Calculated properties

Calculations on a Si vacancy near the interface of Si3N4 on Si(001) (3.8 Å into the Si from interface 1) with hybrid DFT (HSE06) (remark: one site in one model; the defect moves or rebonds away from this site; includes a wider rearrangement of the stack; the carrier is trapped on other atoms nearby; its rebonding leaves an atom further out short of a bond; this method missed its lab check) yield a transition level above valence band of Si (0/-1) of 0.71 eV.

With r²SCAN+rVV10, we obtain for a shorted capacitor of polar (Pca21) Hf0.5Zr0.5O2 (001) between W(110) electrodes (8 cation planes thick, ordered alloy, bcc W strained to fit the film, abrupt single-domain model, polarization counted from cubic fluorite, with Pt in place of the metal of the electrode's first plane at its top interface, at the top electrode) (remark: this method missed its lab check; an electrode reconstructed; includes any change in the interface's bonding) a change in the electron barrier on polarization switching (pointing away from the electrode minus toward it) of -0.89 eV and an effective screening length of -0.064 Å.

Calculations on an ordered monolayer of the alkyne C6H10 (R-C≡CH → RCC* + ½ H2, R = butyl) on clean Al(111) (1-molecule cell, 3.63 molecules/nm²) with rev-vdW-DF2 (remark: this kind of calculation missed its lab check) yield a monolayer thickness (from the uncoated surface's top atom to the molecules', not counting H) of 5.5 Å.

With DFT (r2SCAN), we obtain for an O atom (bonded to 1 In and 2 Ga at 1.83 to 2.16 Å) in amorphous In-Ga oxide (In:Ga = 1:2) (defect-free, quenched sample 3) (remark: such values missed their lab check; a learned potential made the glass; the sign means little, as η is near 1) a quadrupole coupling C_Q of ¹⁷O of 4.47 MHz and a field-gradient asymmetry η of 0.94.

With DFT (r2SCAN), we obtain for an O atom (bonded to 1 Ga and 3 Zn at 1.87 to 2.22 Å) in amorphous oxide of Ga and Zn in the atomic ratio 2:1 (defect-free quenched configuration #7) (remark: such values missed their lab check; a learned potential made the glass; the sign means little, as η is near 1) a quadrupole coupling C_Q of ¹⁷O of -2.44 MHz and a field-gradient asymmetry η of 0.93.

Calculations on cubic BN (F-43m) doped with Ge on 1.56% of the N sites (1.3×10²¹ cm⁻³) (non-SOC calculation, ordered array of charge-neutral dopants, undoped r2SCAN cell parameters, dopant point group 3m) with DFT (r2SCAN) (remark: not checked against measurements; another form is close in energy, and other methods may prefer it) yield a calculated mean energy of the lowest majority-spin impurity band in the gap (above the valence band edge) of 1.42 eV, a calculated bottom of the lowest majority-spin impurity band in the gap (above the valence band edge) of 1.19 eV, a calculated top of the lowest majority-spin impurity band in the gap (above the valence band edge) of 1.75 eV, a filling of the lowest majority-spin impurity band in the gap of 100 %, a share on Ge of the lowest majority-spin impurity band in the gap of 32 % and a share on Ge's neighbors of the lowest majority-spin impurity band in the gap of 28 %.

With hybrid DFT (HSE06), we obtain for C on O's site next to Mg on Ga's site in β-Ga2O3 (C2/m) (charge 0, spin 1/2, on the O site with 3 Ga at a mean 1.91 Å and the Ga site with 6 O at a mean 2.00 Å, about C1 symmetry, nucleus: O with 1 C at 1.42 Å and 2 Ga at 1.91 to 2.17 Å, 1.42 Å from the atom with the most spin) a principal ¹⁷O hyperfine value (smallest in size) of 5.17 MHz, a principal ¹⁷O hyperfine value (middle in size) of 7.01 MHz, a principal ¹⁷O hyperfine value (largest in size) of -62.3 MHz and a core-polarization part of the isotropic ¹⁷O hyperfine coupling of 18.0 MHz.

With r²SCAN+rVV10 on rescaled r²SCAN geometries, we obtain for an I interstitial in CoSi (P2$_{1}$3) (I_Si plus the kicked-out Si atom, p_HI = p_H$_{2}$ = 1 bar, competing compounds not considered) (remark: not checked against measurements; the small cell strains the interstitial, raising its energy) a log10 of the solubility in I atoms per host atom (100 °C) of -170.9, a log10 of the solubility in I atoms per host atom (400 °C) of -97.2 and a log10 of the solubility in I atoms per host atom (800 °C) of -62.9.

With one-shot HSE06 on r²SCAN+rVV10 orbitals and geometries, we obtain for a freestanding Hf$_{0.5}$Zr$_{0.5}$O$_{2}$ membrane with (111) faces and 5 cation layers, derived from the polar oIII polymorph (Pca2_1) (polar axis c, Hf and Zr in alternate planes, with 1 × (O replaced by N on the positive face and H⁺ added on the negative face) per 45 Å² cell) (remark: not checked against measurements) an energy change from the bare film (per pair of charges put on the faces, taking up NH3 and giving off H2O, negative if favorable) of 0.531 eV.

With PBEsol ΔSCF on r²SCAN+rVV10 geometries, we obtain for an O atom (bonded to N) of intact adsorbed Co(CO)3(NO) on Ir(111), with a quarter layer of O in fcc hollows (2×2) (coverage 0.98 per nm²) (remark: its lab check passed, but had no case like this; partly dissociated, with a bond stretched by over 18%; at best metastable, as a reacted form is lower) a core-level O 1s binding energy (from the Fermi level, calibrated to one measured line) of 531.23 eV.

Calculations on an O atom (bonded to 2 In and 2 Zn; 3.69 Å from the defect) at an O vacancy with one H 4.3 Å away (charge +1; as H on metal; the missing O was bonded to 2 In and 1 Ga; the metals nearest to the vacant site are Ga at 1.9 Å, In at 2.4 Å, In at 2.9 Å, Zn at 3.3 Å and Zn at 4.0 Å) in low-density a-InGaZnO$_{4}$ model with ρ = 4.75 g·cm⁻³ with DFT (r2SCAN) (remark: not checked against measurements; a learned potential made the glass; without the cell's charged background, about 0.2 eV higher per unit of positive charge; with the core hole its sign may differ) yield an initial-state O 1s binding-energy shift (relative to its element's mean in the defect-free film) of 0.39 eV and an initial-state O 1s binding-energy shift (relative to the same atom without the defect) of 0.12 eV.

With LC-ωPBE-D3(BJ)/SMD//B3LYP-D4, we obtain for the aqueous cleavage of the Si-Si bond of Si(OH)3-Si(SiH3)(GeH3)2 (a cluster model of SiGe) by water (3 further explicit waters, in pure water, associative path) (remark: this method missed its lab check) a Gibbs energy of the reactant complex relative to the separated reactants (25 °C) of 6.0 kJ/mol, a Gibbs energy of the first transition state relative to the separated reactants (Si-O forms, 25 °C) of 61.3 kJ/mol, a Gibbs energy of the first intermediate relative to the separated reactants (adduct, 25 °C) of 47.8 kJ/mol, a Gibbs energy of the second transition state relative to the separated reactants (Si-Si breaks and H transfer, 25 °C) of 95.4 kJ/mol, a Gibbs energy of the second intermediate relative to the separated reactants (with the bond broken and a new group on the center, 25 °C) of 63.3 kJ/mol and a Gibbs energy of the product complex relative to the separated reactants (25 °C) of -76.3 kJ/mol.

With RPBE//rev-vdW-DF2, we obtain for Al(CH$_{3}$)$_{2}$Cl* on Al$_{3}$Ti(110) (Al-terminated) with 8.6 Br per nm² pre-adsorbed (slab cell with a surface area of 1.4 nm²) (remark: the same calculation in rev-vdW-DF2 missed its lab check on clean surfaces; the surface itself rearranges; the layer rearranges into a lower form than its reference; an adsorbate has partly split; an adsorbed state may be short-lived; may include a further rebuilding of the surface; it binds differently on the clean surface) a change in adsorption energy from the clean surface (positive if weaker) of 0.54 eV.

Calculations on AlSb (space group F-43m) doped with 2.7×10²⁰ cm⁻³ Si occupying 1.56% of the Sb sublattice (neutral dopant repeated periodically, cell clamped at the dopant-free r2SCAN+rVV10 lattice, SO coupling ignored) with TASK on r²SCAN geometries (remark: the same calculation in HSE06 missed its lab check) yield a calculated change in the band gap on doping (between the host-like band edges) of -0.026 eV.

With r²SCAN on HSE06 geometries, we obtain for a substitutional Fe impurity at the Ga site complexed with a substitutional As impurity at the N site in hexagonal GaN (charge +2, spin 5/2, about Cs symmetry, nucleus: Ga with 4 N at 1.93 to 1.96 Å, 3.27 Å from the atom with the most spin, mean of 4 alike) (remark: a state with opposed spins is lower; not HSE06's ground state; not a gapped ground state in this method; the isotropic part lacks core polarization; in a test radical the isotropic part was over 25% off the all-electron value) an isotropic ⁶⁹Ga hyperfine coupling a of 9.84 MHz and an axial ⁶⁹Ga hyperfine coupling b (A∥ = a + 2b) of 1.34 MHz.

Calculations on cation-codoped polar orthorhombic Hf$_{0.5}$Zr$_{0.5}$O$_{2}$ containing Al (12.5% of cation sites) and Mo (6.25% of cation sites) (no applied stress, one SQS realization with cell contents Hf$_{13}$Zr$_{13}$Al$_{4}$Mo$_{2}$O$_{64}$) with r²SCAN+rVV10 yield a mean Born effective charge of Al of 3.45 e, a mean Born effective charge of Hf of 5.24 e, a mean Born effective charge of Zr of 5.32 e, a mean Born effective charge of Mo of 6.28 e and a mean Born effective charge of O of -2.56 e.

Calculations on the etch step *PH2 + *PH → *P + PH3(g) (PH3 forming from PH2 and a neighbouring PH; once the site has reacted with 3 HF) on bare InP(110) (1.47 nm² cell) with HSE06-D3(BJ)//r²SCAN+rVV10 (remark: not checked against measurements; a better way to the gas may need less; a higher saddle may lie on the way; the initial surface may have a lower form; the reference surface relaxed to a lower form; the saddle covers only a later part of the step) yield an overall barrier (largest rise from any state to a later one, desorption included) of 2.20 eV.

Calculations on the band of the Si-O stretch of OH bonded to Hf and Si (one mode per cell) at the reacting site before the step O-HfCl3* + tBuOH → O-HfCl2(OtBu)* + HCl (earlier: HfCl4 binds at O-H and loses Cl as HCl) on α-cristobalite SiO2(101) with 4.9 single silanols per nm² (1.6 nm² cell) with r²SCAN+rVV10 (remark: not checked against measurements; less sure, as it couples to atoms that were held) yield an infrared intensity (per cell, field normal to the surface) of 40 km/mol.

Calculations on the reaction Ti-O + H2S → Ti-SH + H-O of one molecule with one Ti-O bond in TiO$_{2}$ in the amorphous state (one scissile bond of 1.88 Å selected for a low-lying transition state, with 6 O around the target Ti and 3 Ti around the leaving O, whose other bonds are at 94° and 131° to it) with transition-state theory on r²SCAN+rVV10 (remark: not checked against measurements; a learned potential made the glass; other bonds change too; the search is unsure in glasses with a metal; the attacked bond doesn't fully break; includes a lasting rearrangement of the glass; a higher saddle may lie on the way; no tunnelling or back reaction) yield a log10 of the rate per bond in s⁻¹ (in equilibrium with the gas at 1 bar, 400 °C) of -1.2 and a log10 of the rate per bond in s⁻¹ (in equilibrium with the gas at 1 bar, 900 °C) of 1.5.

With r²SCAN molecular dynamics, we obtain for the recoil ejection of OH from the surface of chlorinated α-Al2O3(0001), with 5.1 terminal Cl and 5.1 bridging OH per nm² (OH launched as a whole along the outward normal, its O having 3 bonds to surface Al and lying 2.63 Å below the outermost atom, 1.37 nm² surface cell, T = 0 K) (remark: not checked against measurements; it passes close to another atom; the threshold for a recoil of one of its atoms alone could be quite different) a threshold recoil energy of 10.4 eV and a ratio of the threshold recoil energy to the frozen-atom removal energy of 1.48.

With LC-ωPBE-D3(BJ)/SMD//B3LYP-D4, we obtain for the wet-etch step in which aqueous F⁻ with NH$_{4}$⁺ cleaves the Si-Si bond of SiH$_{2}$F-SiH$_{3}$ (cluster model of Si) (extra explicit H2O: 3, etchant: 1 mol/L, preassociated, mechanism: associative) (remark: this method missed its lab check) a Gibbs energy barrier at 25 °C (largest rise from the reactants or any minimum reached first) of 80.6 kJ/mol and a log10 of the Eyring rate per bond in s⁻¹ (25 °C, 1 mol/L of preassociated etchant) of -1.3.

With r²SCAN on HSE06 geometries, we obtain for S on O's site next to Sn on Hf's site in monoclinic HfO2 (P21/c) (charge -1, spin 1/2, on the O site with 3 Hf at a mean 2.08 Å, about C1 symmetry) (remark: this charge is never the stable one) a net spin on all the Hf atoms of 0.12 electrons, a net spin on all the O atoms of 0.39 electrons, a net spin on all the S atoms of 0.15 electrons and a net spin on all the Sn atoms of 0.34 electrons.

Calculations on a Ga atom (bonded to 5 O; 3.71 Å from the defect) at an O vacancy (charge 0; the missing O was bonded to 3 Ga; nearest metals Ga at 1.4 Å, Ga at 1.7 Å, Ga at 2.0 Å, Ga at 3.3 Å and Ga at 3.7 Å) in amorphous In-Ga-Zn-O (In:Ga:Zn = 1:4:1) with DFT (r2SCAN) (remark: not checked against measurements; a learned potential made the glass; includes a lasting rearrangement of the glass; with the core hole its sign may differ) yield an initial-state Ga 1s binding-energy shift (relative to its element's mean in the defect-free film) of 0.26 eV and an initial-state Ga 1s binding-energy shift (relative to the same atom without the defect) of 0.36 eV.

With HSE06 on r²SCAN geometries, we obtain for an In atom (bonded to 5 O; to 6 O without the defect; 3.60 Å from the defect) at interstitial H (charge -1; as a hydroxyl; nearest metals In at 2.5 Å, In at 2.5 Å, In at 2.8 Å, In at 3.0 Å and In at 3.3 Å) in amorphous In-Ga oxide (In:Ga = 3:1) (remark: such values missed their lab check, which had only other elements; a learned potential made the glass; it may ionize in a larger cell; metals trap two of the electrons, and in HSE06 such forms are almost never as stable as charge +1; includes a lasting rearrangement of the glass; the sign means little, as η is near 1) a quadrupole coupling C_Q of ¹¹⁵In of 148 MHz.